Simulation summary

MoW<sub>3</sub>Te<sub>7</sub>Se (Pm) was studied in PBE+D3(BJ), where its mean bond length at the Te site for 3-fold coordination equals 2.749 Å and its mean bond length at the Se site for 3-fold coordination equals 2.654 Å.
The (001) face of orthorhombic iron ditelluride (thickness t = 3.8 Å) was studied in r²SCAN (remark: doubtful), where its electronic density of states near the Fermi level (within about 0.2 eV) equals 0.794 states/eV per atom.
YAlO<sub>3</sub> (yttrium orthoaluminate) (R-3c) was studied in PBE0@PBE, where its calculated band gap equals 7.72 eV.
Within HSE06, a 2D form of SnTiSe<sub>4</sub> is found to have a calculated band gap of 0.00 eV.
The (010) face of WNb (Cmmm) (thickness t = 9.0 Å) was studied in LDA, where its electronic density of states near the Fermi level (within about 0.2 eV) equals 0.867 states/eV per atom.
TiSn2GeO8 (P-1) was studied in SCAN, where its calculated band gap equals 2.38 eV.
Within r2SCAN+rVV10, the (010) face of Ta<sub>2</sub>O<sub>5</sub> (tantalum pentoxide) (Cmmm) (thickness t = 6.5 Å) is found to have an E<sub>vac</sub> − E<sub>CBM</sub> of 3.43 eV. Measurements on Ta2O5 (phase not stated) find an electron affinity of 3.3 eV.
Within LDA, Br at the Te position (Br<sub>Te</sub>) in Mg<sub>2</sub>TeSe (P-4m2) (substitution level 1/8) (remark: doubtful) is found to have a net spin magnetisation per cell of 0.500 Bohr magnetons and a maximum local spin moment of 0.047 Bohr magnetons.
Within PBEsol, the (001) face of NiRuSi<sub>2</sub> (P2<sub>1</sub>) (thickness t = 13.7 Å) is found to have an E<sub>surf</sub> of 2.15 J/m2.
Ag substituting for Ca in Ca2ZnP2 (I4/mmm) (1 in 10) was studied in LDA (remark: doubtful: it includes the strain energy of another functional's geometry), where its substitution energy E<sub>sub</sub> equals 3.48 eV.
Within PBEsol, a neutral missing Pd atom (v<sub>Pd</sub>) in ThCr2Si2-type Pd<sub>2</sub>BaAs<sub>2</sub> (I4/mmm) (25 atoms per supercell, pure elements as reference) (remark: doubtful: it includes the strain energy of another functional's geometry) is found to have an energy of formation of 1.00 eV.
The (110) face of InCd (P4/nmm) (thickness t = 8.9 Å) was studied in PBE+D3, where its E<sub>vac</sub> − E<sub>F</sub> equals 3.97 eV.